Q: What does r2SCAN+rVV10 give for a surface Zn atom (bonded to 4 O, and to N of the adsorbate; 1.1 Å below the adsorbate-free surface's top heavy atom) beside the adsorbed product of the step O-H* + Sn(iPr)(NMe2)3 → O-Sn(iPr)(NMe2)2* + HNMe2 on hydroxylated wurtzite ZnO(0001), with 5.6 bridging OH per nm² (coverage 0.92 per nm²) (remark: the slab has an unscreened polarization field; the product may have lower forms)?
A: The shortest bond length Zn-O is 1.99 Å, the longest bond length Zn-O is 2.26 Å and the bond length Zn-N (to the adsorbate) is 2.19 Å.